formula  symmetry  method  result
PtCu₃  C2/m  MS2  average DOS within approximately ±0.2 eV of the Fermi level 0.365 states/eV per atom; mean Fermi velocity ⟨v_F⟩ 6.664 10⁵ m/s
Rb₄TiSe₄  P-43m  PBEsol  bulk elastic modulus 15 GPa